Simulation summary

Within HSE06 (relaxed in HSE06), self-trapped holes (a peroxide at charge +2) in amorphous In-Zn oxide (In:Zn = 1:2) (on atoms within a few Å of an O site at the top of the valence band, originally bonded to Zn at 1.89 Å, Zn at 2.00 Å, In at 2.17 Å, In at 2.51 Å) (remark: a learned potential made the glass; not checked against measurements, and a related check on crystals missed; one site in one model; includes a lasting rearrangement of the glass) is found to have a (+2/0) CTL below the CBM of 1.42 eV, a (+2/+1) CTL below the CBM of 1.28 eV, a (+2/0) CTL above the VBM of 0.65 eV and a (+2/+1) CTL above the VBM of 0.79 eV.
Within scalar-relativistic r2SCAN, the Mn + Co system (two neutral atoms in free space) (lowest potential curve found, separated-atom asymptote set to zero) (remark: not checked against measurements; r2SCAN's free Co atom has a configuration that isn't the lowest in CCSD(T)) is found to have a V(r = 0.8 Å) of 174.2 eV, a V(r = 0.9 Å) of 101.4 eV, a V(r = 1 Å) of 58.45 eV, a V(r = 1.1 Å) of 33.20 eV, a V(r = 1.2 Å) of 18.91 eV and a V(r = 1.3 Å) of 11.06 eV.